Simulation summary

| Formula | Space group | Functional | Density [g/cm³] | Mean distance to the nearest neighbour [Å] | Lattice constant a [Å] | Lattice constant c [Å] | Mean distance from the In site to its 6 nearest neighbours [Å] |
|---|---|---|---|---|---|---|---|
| tetragonal scandium indium aluminum nitride ScInAl$_{2}$N$_{4}$ | P4mm, tetragonal | DFT-PBEsol | 5.447 | 2.016 | 3.095 | 8.584 | 2.234 |